DFT-r2SCAN run on Tl6AsPO8 (No. 143) finished: relative permittivity εr (electronic contribution, averaged over directions) = 4.257, directionally averaged long-wavelength refractive index = 2.063, optical birefringence (extraordinary minus ordinary) = 0.049